Computed values

compound, space group, theory, remark, result
LiIrTe₂, R3̄m, r2SCAN+D3(BJ), -, hole effective mass (harmonic mean over directions) 0.564 m_e
RbKCd₂Cl₄Br₂, I4/mmm, AM05, -, hole effective mass (harmonic mean over directions) 0.524 m_e; Voigt–Reuss–Hill shear modulus 12.66 GPa; isotropic Young's modulus in the Voigt–Reuss–Hill (VRH) scheme 33.27 GPa; frequency of the highest optical mode at Γ in the computed cell 257.2 1/cm; Poisson's ratio νH in the Hill approximation 0.314; longitudinal sound speed in the polycrystalline material 3.595 km/s
CsAlS2, Ama2, EV93, doubtful, hole effective mass (harmonic mean over directions) 3.298 m_e
CsKBaMnBr₆, P3m1, SCAN+rVV10, doubtful, hole effective mass (harmonic mean over directions) 2.515 m_e